Calculated properties

| formula | symmetry | system | method | remark | position of the defect's donor level below E_CBM [eV] | ionisation energy of the defect's deepest level with respect to the closer band edge [eV] |
|---|---|---|---|---|---|---|
| hexagonal zinc monosulfide | - | Ag interstitial | r2SCAN, against HSE06's band edges | - | 0.30 | 0.30 |
| tetragonal CdHg2MgTe4 | I-42m | Na interstitial | a hydrogen-like model (on r2SCAN+rVV10's band mass) | a hydrogen-like estimate | 0.01 | 0.01 |